Calculated properties

Task: estimate the r2SCAN+rVV10 result for ordered WS0.5Se1.5 (space group Pmm2, #25).
Answer: ΔHf -0.69 eV atom⁻¹

Q: What does SevenNet-l3i5 (machine-learned potential) give for SnTiSr2O6 (space group I4/m, #87) (uniaxially strained by +3% along [001], zero transverse strain)?
A: The E_strain is 9.274 meV/atom and the uniaxial stress (tension positive) is 7.230 GPa.